Calculated properties

aqueous SiH₂F-GeH₃ + HF reaction (Si–Ge cleavage, SiGe cluster model), 3 further explicit waters, etchant at 1 mol/L, associative path by B3LYP-D4/C-PCM (remark: this method missed its lab check; ωB97M-V's barriers for Ge and SiGe are far above those from measured etch rates) => Gibbs free energy increase at 25 °C between the two points that define the ωB97M-V barrier 89.0 kJ/mol
Si–Si scission by NH₃(aq) in SiH₃-SiH₃ (Si cluster model), 3 further explicit waters, etchant at 1 mol/L, direct path with no adduct by B3LYP-D4/C-PCM (remark: this method missed its lab check) => Gibbs free energy increase at 25 °C between the two points that define the ωB97M-V barrier 139.4 kJ/mol
the aqueous cleavage of the Si-O bond of Si(OH)3-OGa(OH)2(H2O) (a cluster model of a silicate of Ga) by HF with H3O⁺, 3 further explicit waters, etchant at 1 mol/L, its parts already together, associative path by B3LYP-D4/C-PCM (remark: this method missed its lab check; the metal has fewer neighbors than in many solids, so may react far more easily than its film; the metal may hold too few waters; forms with a further bridge, which can be much lower, were left out) => Gibbs free energy increase at 25 °C between the two points that define the ωB97M-V barrier 62.5 kJ/mol
acid hydrolysis of the Sc–O bond in the Sc₂O₃ cluster model ScF₂(H₂O)-OSc(OH)₂(H₂O) by aqueous H₃O⁺, 3 further explicit waters, etchant at 1 mol/L, hydrolysis by B3LYP-D4/C-PCM (remark: this method missed its lab check; the metal has fewer neighbors than in many solids, so may react far more easily than its film; the metal may hold too few waters; ωB97M-V's barriers on metals are below measured ones; forms with a further bridge, which can be much lower, were left out) => Gibbs free energy increase at 25 °C between the two points that define the ωB97M-V barrier 48.3 kJ/mol
SiH(GeH₃)₂-SiH₃/HF₂⁻ etch reaction (SiGe cluster model, Si-Si bond breaking, aqueous), 3 further explicit waters, etchant at 1 mol/L, associative path by B3LYP-D4/C-PCM (remark: this method missed its lab check) => Gibbs free energy increase at 25 °C between the two points that define the ωB97M-V barrier 131.0 kJ/mol
aqueous-phase germanium–silicon bond oxidation of Ge(OSiH₃)(SiH₃)₂-SiH₃ (a model cluster for SiGe covered by its native oxide) with peracetic acid as the oxidizer, 3 further explicit waters, etchant at 1 mol/L, multistep oxidation by B3LYP-D4/C-PCM (remark: this method missed its lab check; ωB97M-V's barriers for Ge and SiGe are far above those from measured etch rates) => Gibbs free energy increase at 25 °C between the two points that define the ωB97M-V barrier 72.6 kJ/mol
aqueous oxidation of the Ge-Ge bond of GeH3-GeH3 (a cluster model of germanium) by HO2⁻, 3 further explicit waters, etchant at 1 mol/L, one-step oxidation by B3LYP-D4/C-PCM (remark: this method missed its lab check; ωB97M-V's barriers for Ge and SiGe are far above those from measured etch rates) => Gibbs free energy increase at 25 °C between the two points that define the ωB97M-V barrier 113.0 kJ/mol
the aqueous cleavage of the Si-C bond of Si(OSiH3)3-CH3 (a cluster model of a low-k organosilicate) by water, 3 further explicit waters, in pure water, associative path by B3LYP-D4/C-PCM (remark: this method missed its lab check) => Gibbs free energy increase at 25 °C between the two points that define the ωB97M-V barrier 221.9 kJ/mol
splitting of the silicon model compound Si(SiH₃)₂(OH)-SiH₃ at the Si-Si bond by the HF₂⁻ anion in water, no further explicit waters, etchant at 1 mol/L, associative path by B3LYP-D4/C-PCM (remark: this method missed its lab check; with so few waters the separated reactants lie too high, so the etchant seems too reactive) => Gibbs free energy increase at 25 °C between the two points that define the ωB97M-V barrier 81.9 kJ/mol
Zr-N scission by OH⁻ at an oxidized Zr nitride surface (aqueous, cluster model Zr(OH)₃-NHZr(OH)₃), 3 further explicit waters, etchant at 1 mol/L, hydrolysis by B3LYP-D4/C-PCM (remark: this method missed its lab check; rough, as its top isn't a saddle; the metal has fewer neighbors than in many solids, so may react far more easily than its film; the metal may hold too few waters; ωB97M-V's barriers on metals are below measured ones; forms with a further bridge, which can be much lower, were left out) => Gibbs free energy increase at 25 °C between the two points that define the ωB97M-V barrier 38.8 kJ/mol
W–O bond scission in aqueous WO₂(OH)-OWO₂OH, a molecular model of WO₃, by H2O with the aid of NH₃, 3 further explicit waters, etchant at 1 mol/L, hydrolysis by B3LYP-D4/C-PCM (remark: this method missed its lab check; the metal has fewer neighbors than in many solids, so may react far more easily than its film; the metal may hold too few waters; ωB97M-V's barriers on metals are below measured ones; forms with a further bridge, which can be much lower, were left out) => Gibbs free energy increase at 25 °C between the two points that define the ωB97M-V barrier 40.5 kJ/mol
the aqueous oxidation of the Si-Si bond of Si(OH)3-SiH3 (a cluster model of silicon) by HO2⁻, no further explicit waters, etchant at 1 mol/L, multistep oxidation by B3LYP-D4/C-PCM (remark: this method missed its lab check; with so few waters the separated reactants lie too high, so the etchant seems too reactive) => Gibbs free energy increase at 25 °C between the two points that define the ωB97M-V barrier 36.0 kJ/mol
the aqueous cleavage of the Si-Cl bond of Si(SiH3)3-Cl (a cluster model of silicon after a halogen's etch) by F⁻, 4 further explicit waters, etchant at 1 mol/L, associative path by B3LYP-D4/C-PCM (remark: this method missed its lab check; rough, as its top isn't a saddle) => Gibbs free energy increase at 25 °C between the two points that define the ωB97M-V barrier 33.5 kJ/mol
aqueous Si-N bond rupture in the Si(OSiH₃)₂(OH)-NHSiH₃ cluster model of Si oxynitride with H₃PO₄ as the etching species, 3 further explicit waters, etchant at 1 mol/L, associative path by B3LYP-D4/C-PCM (remark: this method missed its lab check; ωB97M-V's Si-N barriers are far below those from measured etch rates) => Gibbs free energy increase at 25 °C between the two points that define the ωB97M-V barrier 41.2 kJ/mol
aqueous oxidation of the Si-H bond of Si(OSiH3)3-H (a cluster model of silicon's native oxide) by H2O2 with HCl, 3 further explicit waters, etchant at 1 mol/L, its parts already together, multistep oxidation by B3LYP-D4/C-PCM (remark: this method missed its lab check) => Gibbs free energy increase at 25 °C between the two points that define the ωB97M-V barrier 114.1 kJ/mol
cleavage of the Hf–O bond by aqueous OH⁻ in the Hf(OH)₂F-OHf(OH)₃ cluster model of HfO₂, 3 further explicit waters, etchant at 1 mol/L, hydrolysis by B3LYP-D4/C-PCM (remark: this method missed its lab check; the metal has fewer neighbors than in many solids, so may react far more easily than its film; the metal may hold too few waters; ωB97M-V's barriers on metals are below measured ones; forms with a further bridge, which can be much lower, were left out) => Gibbs free energy increase at 25 °C between the two points that define the ωB97M-V barrier 47.8 kJ/mol